DFT results

At the RPBE level, the (011) facet of GaZnCa₂ (space group #26) shows an adsorption energy of N by RPBE of -0.79 eV. According to RPBE, the (110) surface of Ce3Ni3Sb4 (space group I-43d) has an adsorption energy of N by RPBE of -0.52 eV. At the RPBE level, the (111) surface of TaNi12CuZn2 (space group I4/mmm) shows an adsorption energy of N by RPBE of -0.39 eV. According to RPBE, the (100) facet of Hg₃Ba₅O (space group #140) (remark: relaxed again to an a axis 8% longer than its try's) has an adsorption energy of N by RPBE of -0.20 eV. According to RPBE, the (10-10) surface of Re3Co (space group P63/mmc) has an adsorption energy of N by RPBE of -0.87 eV. At the RPBE level, the (191) facet of Ga₂Ru₅Hf₂ (space group #63) shows an adsorption energy of N by RPBE of -0.89 eV. According to RPBE, the (010) facet of InSr₃ (space group #62) has an adsorption energy of N by RPBE of -0.85 eV. According to RPBE, the (001) facet of Zn₂Sr₄O (space group #129) has an adsorption energy of N by RPBE of -0.50 eV.